Calculated properties

[r2SCAN meta-GGA] amorphous Ga-Zn oxide (Ga:Zn = 2:1), O atom (bonded to 1 Ga and 2 Zn; 3.63 Å from the defect) at an O vacancy holding one H (charge +1; as H on metal; the missing O was bonded to 2 Ga and 2 Zn; nearest metals Ga at 1.7 Å, Ga at 2.2 Å, Zn at 2.5 Å, Zn at 2.5 Å and Zn at 2.9 Å) (remark: such values missed their lab check; a learned potential made the glass): quadrupole coupling C_Q of ¹⁷O = 5.34 MHz, field-gradient asymmetry η = 0.38
[rev-vdW-DF2] gaseous Zn2(C9H18NO)2(Et)2 (C9H18NO has SMILES CC1(C)CCCC(C)(C)N1[O-]), from the crystal with space group P-1, 1 formula unit per primitive cell, an ordered model of a disordered crystal: dipole moment = 0.00 D, lowest harmonic wavenumber = 9 cm-1, mean Zn-O bond length = 1.977 Å, mean Zn-C bond length = 1.950 Å
[transition-state theory with Eckart tunneling on ωB97M-V//ωB97X-D3(BJ)] formation of Si(CH3)3(N(CH3)2) and SiH3CH3 from Si(CH3)4 and SiH3N(CH3)2 by gas-phase ligand exchange (remark: not checked against measurements): log10 of the rate constant in cm³ molecule⁻¹ s⁻¹ (100 °C, high-pressure limit) = -45.9, log10 of the rate constant in cm³ molecule⁻¹ s⁻¹ (200 °C, high-pressure limit) = -39.7, log10 of the rate constant in cm³ molecule⁻¹ s⁻¹ (300 °C, high-pressure limit) = -35.6, log10 of the rate constant in cm³ molecule⁻¹ s⁻¹ (400 °C, high-pressure limit) = -32.7
[HSE06-D3(BJ)//r²SCAN+rVV10] Si(111) terminated with one Cl per outermost Si atom, etch step F(g) → F (on the site's own Si), with none of the surface's bonds parted (the first reaction of F• near the Si-Si back bond of (*Si)3SiCl), 1.15 nm² supercell (remark: this method missed its lab check on barriers; another bond may react more easily; its electronic state is in doubt; semilocal DFT tends to lower or remove radicals' barriers; the etchant has already bound at the start; the saddle may be that of another motion): activation barrier (from the start of the path) = 0.40 eV, transition-state energy (relative to the separated reactants) = -2.09 eV
[r²SCAN molecular dynamics] initially clean Ge(100)-p(2×2) (asymmetric dimers) with 1.6 O/nm² added, recoil ejection of Ge from the surface, 0 K, 1.28 nm² cell, Ge kicked outward along the normal, 3 Ge-Ge and 2 Ge-O bonds to the surface, 0.82 Å below the topmost atom (remark: not checked against measurements): outward kinetic energy left to the GeO once it has escaped (estimated after a recoil of 5.984 eV) = 0.16 eV, outward kinetic energy left to the GeO once it has escaped (estimated after a recoil of 6.452 eV) = 0.56 eV, outward kinetic energy left to the GeO once it has escaped (estimated after a recoil of 7.777 eV) = 1.59 eV, outward kinetic energy left to the GeO once it has escaped (estimated after a recoil of 11.28 eV) = 3.73 eV
[DFT-LDA] layered hexagonal (held flat) GaN with Li on 8.33% of the cation sites and Hf on 16.7% of the cation sites, stress-free, one quasi-random Ga36Hf8Li4N48 cell (remark: not checked against measurements): energy relative to the wurtzite phase = 251.5 meV per formula unit
[DD-RSH-CAM] zircon-type HfSiO4, Ta substitutional on Si: distance from the Ta atom to its nearest neighbour, O (charge -4) = 1.94 Å, displacement of the Ta atom from the lattice site (charge -4) = 0.44 Å, distance from the Ta atom to its nearest neighbour, O (charge -5) = 2.00 Å, displacement of the Ta atom from the lattice site (charge -5) = 0.48 Å
[ωB97M-V//ωB97X-D3(BJ)] oxidative addition reaction Ru(CH2CHCH2)2 + Si2H6 → Ru(CH2CHCH2)2(SiH3)2 in the gas phase (remark: this method missed its lab check on transition metals' reaction enthalpies): reaction enthalpy at 298 K = -205.4 kJ/mol, Gibbs energy of reaction at 100 °C and 1 bar = -134.5 kJ/mol, Gibbs energy of reaction at 200 °C and 1 bar = -115.2 kJ/mol, Gibbs energy of reaction at 300 °C and 1 bar = -95.9 kJ/mol, Gibbs energy of reaction at 400 °C and 1 bar = -76.7 kJ/mol